Crystal & Symmetry & Theory & Result \\
\hline
CuPdTe & P4/nmm & DFT-PBEsol & shear modulus 17 GPa; Young's modulus 49 GPa \\
NiSn2(111) surface & Fm-3m & the study of adsorption in HSE06 (starting from r²SCAN's structures) & adsorption energy of H by HSE06 -0.01 eV \\